NbV3Mn4 [Pmmm] by r2SCAN meta-GGA → resistivity times mean free path along worst axis 13.0 ×10⁻¹⁶ Ω m², spin polarisation of current 18 %
Cs3Pm2TbSe6 [C2/m] by r2SCAN+rVV10 → distance to the next valence band 0.00 eV
Li3Cu4NiO8 [C2/m] by r2SCAN+U → states at the Fermi level per eV per atom of its element (Cu 3d) 0.46, states at the Fermi level per eV per atom of its element (Ni 3d) 0.045, states at the Fermi level per eV per atom of its element (O 2p) 0.29
C14H12O6S3 [C2/c] by r2SCAN+rVV10 → energy above hull 260 meV/atom, cohesive energy 4.93 eV/atom, density 1.71 g/cm³
Cs3LiPu2Se6 [C2/m] by HSE06 hybrid DFT → computed band gap 1.20 eV
ThTc2Si2 [I4/mmm] by r2SCAN meta-GGA → formation energy -0.69 eV per atom
Mg2AuZn [Cmcm] by r2SCAN meta-GGA → bulk modulus 74 GPa
La4Ni3Al16 [P4/mmm] by r2SCAN meta-GGA → mean Bader basin volume (La) 21.8 Å³, mean Bader basin volume (Ni) 25.6 Å³, mean Bader basin volume (Al) 17.1 Å³
V6Au2CN [P4/mmm] by r2SCAN meta-GGA → volume 12.8 Å³ per atom
double perovskite La2ZnTiO6 by r2SCAN meta-GGA → electron mass (along b) 2.5 m_e, electron mass (at 14° from the normal to the ab plane) 5.6 m_e, electron mass (at 14° from a) 12 m_e
CaInSb [Cmcm] by r2SCAN+rVV10 → colour CIELAB (L*) 73, colour CIELAB (a*) -3, colour CIELAB (b*) -6, colour CIELAB (C*) 7
LaAu2ZnGe [I-4m2] by r2SCAN meta-GGA → computed band gap 0.00 eV
PbZnSn2Cl8 [P-1] by r2SCAN+rVV10 → formation energy -1.26 eV per atom
LaAuTe2 [P-421m] by r2SCAN+rVV10 → field gradient Vzz (La) -8.09 ×10²¹ V/m², field gradient's asymmetry (La) 0.65, quadrupole coupling size (La) 40.3 MHz, highest NQR line (La) 8.26 MHz, field gradient Vzz (Te) 33.0 ×10²¹ V/m², field gradient's asymmetry (Te) 0.86
MgFe2I8 [C2/m] by r2SCAN+U+rVV10 → energy above hull 84 meV/atom, density 4.52 g/cm³, formation energy with spin-orbit coupling -0.474 eV/atom
ZnPdF4 [C2/c] by r2SCAN meta-GGA → elastic constant (C44) 48.0 GPa, elastic constant (C55) 33.4 GPa, elastic constant (C66) 30.9 GPa, elastic constant (C15) -2.9 GPa, elastic constant (C25) -3.2 GPa, elastic constant (C35) -8.2 GPa
NbRuGa [P63/mmc] by r2SCAN meta-GGA → absorption of a small sphere in water (400 to 700 nm) 11 μm²/μm³, absorption of a small sphere in water (700 to 1350 nm) 3.8 μm²/μm³
Mg2Rh3Ga2 [C2/m] by r2SCAN meta-GGA → states at the Fermi level 0.41 per eV per atom
Tl3TmBi2Se6 [C2/m] by r2SCAN+rVV10 (remark: 4f levels left out) → energy above hull 2 meV/atom, density 8.00 g/cm³, formation energy with spin-orbit coupling -0.797 eV/atom
α-KrF2 by r2SCAN with spin–orbit coupling → r2SCAN gap with the coupling 3.34 eV
Ba2SrTaO6 [P21/c] by HSE06 hybrid DFT → sizes of the largest moments within atomic spheres (O) 0.25 μB
SrYAgS3 [Cmcm] by r2SCAN meta-GGA → distance to the next valence band 0.00 eV
Sr8Bi4H2O [I4/mmm] by r2SCAN+rVV10 → mean electron effective mass 0.72 electron masses
Rb5N2I4 [P2/m] by r2SCAN+rVV10 → computed least direct gap 0.73 eV, computed band gap with spin-orbit coupling 0.70 eV
La2GaGe3 [Pmm2] by r2SCAN meta-GGA → field gradient Vzz (Ga) 2.69 ×10²¹ V/m², field gradient's asymmetry (Ga) 0.74, quadrupole coupling size (Ga) 11.1 MHz, highest NQR line (Ga) 6.05 MHz
rhombohedral CsGeBr3 [R3m] by r2SCAN+rVV10 → gap slope with pressure -487 meV/GPa, computed gap slope with log volume 6.92 eV, computed least direct gap slope with log volume 6.92 eV, hydrostatic bulk modulus 14.2 GPa
RhSF [P21/c] by HSE06 hybrid DFT → computed least direct gap 1.80 eV, computed band gap with spin-orbit coupling 1.58 eV
Nb2IrPd [P4/mmm] by r2SCAN meta-GGA → interband ε2 (0.5 eV) 46, interband ε2 (0.75 eV) 30, interband ε2 (1 eV) 26, interband ε2 (1.25 eV) 27, interband ε2 (1.5 eV) 33, interband ε2 (2 eV) 36
Mg2RuO4 [P4122] by r2SCAN shifted to the HSE06 gap → refractive index at 589 nm (across c) 1.79, refractive index at 589 nm (along c) 1.13
TlPuH2Cl8 [P-1] by HSE06 hybrid DFT → computed least direct gap 1.77 eV
Y2IrCu2 [C2/c] by r2SCAN meta-GGA → plasma frequency 2.72 eV, rms Fermi velocity 3.36 ×10⁵ m/s, resistivity times mean free path 24.5 ×10⁻¹⁶ Ω m², lowest plasma frequency 2.15 eV, highest plasma frequency 3.23 eV, resistivity times mean free path along best axis 18.0 ×10⁻¹⁶ Ω m²
LiSr4Tl3 [R-3m] by r2SCAN meta-GGA → net magnetic moment 0.01 μB per atom